DFT results

Within CCSD(T)//ωB97X-D3(BJ), the gas-phase reaction between SiH₃N(CH₃)₂ and NH₂ yielding SiH₂N(CH₃)₂ and NH₃ by abstraction (remark: the same calculation in ωB97M-V missed its lab check on activation energies) is found to have an enthalpy of activation at 298 K (doublet pathway, from separated reactants) of 17.4 kJ/mol.
SiCl₄ on clean monoclinic WO₃(001) (associative (non-dissociative) adsorption at 0.92 nm⁻²) was studied in rev-vdW-DF2//r2SCAN+rVV10 (remark: not checked against measurements), where its adsorption energy, defined as E(adsorbate/surface) − E(surface) − E(free adsorbate) equals -0.41 eV.
A P_O center in InGaZnO₄ (IGZO) (P2/m, No. 10) (ordered cation arrangement, O site bonded to 3 In and 1 Zn at 2.12 Å on average, net magnetization 1 μB (q = +6), 0 μB (q = +5)) was studied in r2SCAN meta-GGA (remark: it has rearranged away from the named sites; one charge is never the lowest (negative U); an unsure charge correction; one charge would lose its carrier to a band; from an extrapolated curve; such barriers missed their lab check, and real ones can be far lower), where its E_b (Marcus), electron capture, q = +6 equals 0.65 eV and its non-radiative hole-capture barrier by Marcus theory, starting from charge state +5 equals 0.58 eV.
the gas-phase ion-pair formation e⁻ + OtBu → tBu⁺ + O⁻ + e⁻ (parent molecule: tert-butoxyl radical) was studied in CCSD(T)//ωB97X-D3(BJ) (remark: not checked against measurements), where its thermochemical threshold at 0 K equals 9.31 eV.